Computed values

## a-GaZnO (Ga:Zn = 5:1), Ga atom (bonded to 5 O; 3.54 Å from the defect) at interstitial H (charge +1; as a hydroxyl; nearest metals Ga at 2.4 Å, Ga at 2.4 Å, Ga at 2.8 Å, Zn at 2.9 Å and Ga at 3.0 Å)
LAK on r²SCAN geometries results
remark: such values missed their lab check; a learned potential made the glass
quadrupole coupling C_Q of ⁷¹Ga: -16.2 MHz

## non-crystalline In–Ga–Zn oxide with [In]:[Ga]:[Zn] = 2:3:1, Ga atom (neighbours O at 1.84, 1.84 and 1.85 Å; H at 1.62 Å; nearest metal Ga at 3.11 Å; 1.62 Å from the defect) at an O vacancy holding one H (charge +1; as H on metal; the missing O was bonded to 1 In and 2 Ga; nearest metals Ga at 1.8 Å, In at 2.2 Å, Ga at 2.5 Å, Ga at 3.4 Å and Ga at 3.8 Å)
DFT (r2SCAN) results
remark: such values missed their lab check; a learned potential made the glass
quadrupole coupling C_Q of ⁷¹Ga: 8.5 MHz
field-gradient asymmetry η: 0.47

## amorphous In-Ga oxide (In:Ga = 1:5), Ga atom (bonded to 5 O; 3.50 Å from the defect) at interstitial H (charge -1; as H on metal; nearest metals Ga at 1.6 Å, In at 2.0 Å, In at 3.3 Å, Ga at 3.4 Å and Ga at 3.5 Å)
DFT (r2SCAN) results
remark: such values missed their lab check; a learned potential made the glass; usually not the lowest form at this charge
quadrupole coupling C_Q of ⁷¹Ga: -10.8 MHz
field-gradient asymmetry η: 0.83

## amorphous In-Ga-Zn oxide (In:Ga:Zn = 3:2:1), Ga atom (bonded to 4 O; to 5 O without the defect; 3.77 Å from the defect) at interstitial H (charge -1; as H on metal; nearest metals Zn at 1.7 Å, In at 2.0 Å, Ga at 3.0 Å, In at 3.3 Å and Zn at 3.4 Å)
HSE06 on r²SCAN geometries results
remark: such values missed their lab check; a learned potential made the glass; usually not the lowest form at this charge; includes a lasting rearrangement of the glass
quadrupole coupling C_Q of ⁷¹Ga: 14.5 MHz

## amorphous Ga2O3 (a-Ga2O3), Ga atom (bonded to 5 O; to 6 O without the defect; 2.18 Å from the defect) at an O vacancy (charge 0; the missing O was bonded to 4 Ga; nearest metals Ga at 1.2 Å, Ga at 1.7 Å, Ga at 2.2 Å, Ga at 2.5 Å and Ga at 3.5 Å)
DFT (r2SCAN) results
remark: such values missed their lab check; a learned potential made the glass
quadrupole coupling C_Q of ⁷¹Ga: -17.0 MHz
field-gradient asymmetry η: 0.73

## non-crystalline In–Ga–Zn oxide with [In]:[Ga]:[Zn] = 1:2:1, Ga atom (bonded to 5 O; to 4 O without the defect; 3.11 Å from the defect) at interstitial H (charge -1; as a hydroxyl; nearest metals Ga at 2.3 Å, Ga at 2.3 Å, Zn at 2.8 Å, Zn at 3.0 Å and In at 3.0 Å)
DFT (r2SCAN) results
remark: such values missed their lab check; a learned potential made the glass; metals trap two of the electrons, and in HSE06 such forms are almost never as stable as charge +1; includes a lasting rearrangement of the glass
quadrupole coupling C_Q of ⁷¹Ga: -20.0 MHz
field-gradient asymmetry η: 0.83

## a-InGaO (In:Ga = 1:2), Ga atom (bonded to 4 O at 1.81 to 1.91 Å) (the lower in coupling of 2 such), non-defective cell, melt-quench realization 4
DFT (r2SCAN) results
remark: such values missed their lab check; a learned potential made the glass
quadrupole coupling C_Q of ⁷¹Ga: -18.0 MHz
field-gradient asymmetry η: 0.59

## non-crystalline In–Ga–Zn oxide with [In]:[Ga]:[Zn] = 1:4:1, Ga atom (bonded to 4 O and 1 H; to 5 O without the defect; 1.82 Å from the defect) at an O vacancy holding one H (charge -1; as H on metal; the missing O was bonded to 1 In, 1 Ga and 1 Zn; nearest metals Zn at 2.2 Å, Ga at 2.2 Å, In at 2.5 Å, Ga at 2.8 Å and Zn at 3.1 Å)
LAK on r²SCAN geometries results
remark: such values missed their lab check; a learned potential made the glass; it may ionize in a larger cell; metals trap two of the electrons, and in HSE06 such forms are almost never as stable as charge +1
quadrupole coupling C_Q of ⁷¹Ga: -11.6 MHz

## a-GaZnO (Ga:Zn = 2:1), Ga atom (bonded to 4 O; to 5 O without the defect; 2.85 Å from the defect) at an O vacancy holding one H (charge -1; as H on metal; the missing O was bonded to 3 Ga; nearest metals Ga at 1.2 Å, Ga at 1.8 Å, Ga at 2.8 Å, Ga at 2.9 Å and Zn at 3.5 Å)
DFT (r2SCAN) results
remark: such values missed their lab check; a learned potential made the glass; metals trap two of the electrons
quadrupole coupling C_Q of ⁷¹Ga: 18.5 MHz
field-gradient asymmetry η: 0.64

## amorphous InGaZnO4 (a-InGaZnO4), Ga atom (neighbours O at 1.86, 1.90 and 1.90 Å; H at 1.54 Å; nearest metal Ga at 3.16 Å; 1.54 Å from the defect) at an O vacancy with one H 2.3 Å away (charge -1; as H on metal; the missing O was bonded to 1 In and 2 Ga; the metals nearest to the vacant site are Ga at 1.5 Å, Zn at 1.6 Å, Zn at 2.3 Å, Ga at 2.5 Å and Ga at 3.0 Å)
DFT (r2SCAN) results
remark: such values missed their lab check; a learned potential made the glass; metals trap two of the electrons, and in HSE06 such forms are almost never as stable as charge +1
quadrupole coupling C_Q of ⁷¹Ga: -27.2 MHz
field-gradient asymmetry η: 0.35

## amorphous Ga-Zn oxide (Ga:Zn = 1:5), Ga atom (with a share of the trapped electrons; neighbours O at 1.87, 1.89 and 1.89 Å; nearest metal Zn at 2.41 Å; 1.49 Å from the defect) at an O vacancy with one H 2.3 Å away (charge -1; as H on metal; the missing O was bonded to 1 Ga and 3 Zn; the metals nearest to the vacant site are Zn at 1.3 Å, Ga at 1.5 Å, Zn at 2.0 Å, Zn at 2.4 Å and Zn at 3.5 Å)
LAK on r²SCAN geometries results
remark: such values missed their lab check; a learned potential made the glass; metals trap two of the electrons, and in HSE06 such forms are almost never as stable as charge +1
quadrupole coupling C_Q of ⁷¹Ga: -17.9 MHz
field-gradient asymmetry η: 0.46

## amorphous In-Ga-Zn oxide (In:Ga:Zn = 1:3:6), Ga atom (neighbours O at 1.80, 1.86 and 1.92 Å; H at 1.62 Å; nearest metal Zn at 2.89 Å; 1.6 Å from the defect) at an O vacancy holding two H (charge +2; as one H on metal and a hydroxyl; the missing O was bonded to 1 Ga and 3 Zn; nearest metals Ga at 1.6 Å, Zn at 2.1 Å, Zn at 2.1 Å, Zn at 2.6 Å and In at 3.4 Å)
LAK on r²SCAN geometries results
remark: such values missed their lab check; a learned potential made the glass
quadrupole coupling C_Q of ⁷¹Ga: -17.8 MHz
field-gradient asymmetry η: 0.83

## a-GaZnO (Ga:Zn = 1:2), Ga atom (bonded to 4 O; 3.62 Å from the defect) at interstitial H (charge +1; as a hydroxyl; nearest metals Zn at 2.4 Å, Ga at 2.4 Å, Zn at 2.5 Å, Zn at 2.7 Å and Ga at 2.9 Å)
LAK on r²SCAN geometries results
remark: such values missed their lab check; a learned potential made the glass; the sign means little, as η is near 1
quadrupole coupling C_Q of ⁷¹Ga: 12.2 MHz

## a-InGaO (In:Ga = 3:1), Ga atom (bonded to 5 O; to 4 O without the defect; 3.21 Å from the defect) at an O vacancy (charge +2; the missing O was bonded to 2 In and 1 Ga; nearest metals In at 2.3 Å, Ga at 2.3 Å, In at 2.4 Å, Ga at 3.2 Å and In at 3.4 Å)
HSE06 on r²SCAN geometries results
remark: such values missed their lab check; a learned potential made the glass; includes a lasting rearrangement of the glass
quadrupole coupling C_Q of ⁷¹Ga: -9.4 MHz

## amorphous In-Ga oxide (In:Ga = 1:1), Ga atom (with a share of the trapped electrons; neighbours O at 1.89, 1.92 and 1.94 Å; nearest metal In at 2.60 Å; 1.66 Å from the defect) at an O vacancy with one H 2.1 Å away (charge -1; as H on metal; the missing O was bonded to 3 Ga; the metals nearest to the vacant site are Ga at 1.7 Å, In at 1.7 Å, Ga at 2.7 Å, Ga at 3.3 Å and Ga at 3.4 Å)
LAK on r²SCAN geometries results
remark: such values missed their lab check; a learned potential made the glass; metals trap two of the electrons, and in HSE06 such forms are almost never as stable as charge +1; includes a lasting rearrangement of the glass
quadrupole coupling C_Q of ⁷¹Ga: -27.1 MHz
field-gradient asymmetry η: 0.45

## amorphous Ga-Zn oxide (Ga:Zn = 1:1), Ga atom (bonded to 4 O; 3.56 Å from the defect) at an O vacancy holding two H (charge +2; as one H on metal and a hydroxyl; the missing O was bonded to 2 Ga and 1 Zn; nearest metals Ga at 1.9 Å, Ga at 1.9 Å, Ga at 3.5 Å, Zn at 3.8 Å and Ga at 3.8 Å)
HSE06 on r²SCAN geometries results
remark: such values missed their lab check; a learned potential made the glass; includes a lasting rearrangement of the glass
quadrupole coupling C_Q of ⁷¹Ga: -14.3 MHz

## non-crystalline In–Ga–Zn oxide with [In]:[Ga]:[Zn] = 1:3:2, Ga atom (with a share of the trapped electrons; neighbours O at 1.84, 1.89 and 1.91 Å; nearest metal In at 2.70 Å; 1.37 Å from the defect) at an O vacancy with one H 3.8 Å away (charge -1; as H on metal; the missing O was bonded to 3 Ga; the metals nearest to the vacant site are Ga at 1.4 Å, In at 2.1 Å, Zn at 2.4 Å, Ga at 3.3 Å and Ga at 3.4 Å)
LAK on r²SCAN geometries results
remark: such values missed their lab check; a learned potential made the glass; metals trap two of the electrons, and in HSE06 such forms are almost never as stable as charge +1
quadrupole coupling C_Q of ⁷¹Ga: 15.1 MHz
field-gradient asymmetry η: 0.69

## a-InGaO (In:Ga = 2:1), Ga atom (neighbours O at 1.80, 1.84, 1.86 and 1.94 Å; nearest metal In at 3.11 Å; 3.66 Å from the defect) at an O vacancy (charge +2; the missing O was bonded to 4 In; nearest metals In at 1.8 Å, In at 2.3 Å, In at 2.5 Å, In at 2.8 Å and Ga at 3.5 Å)
DFT (r2SCAN) results
remark: such values missed their lab check; a learned potential made the glass; includes a lasting rearrangement of the glass
quadrupole coupling C_Q of ⁷¹Ga: -20.1 MHz
field-gradient asymmetry η: 0.82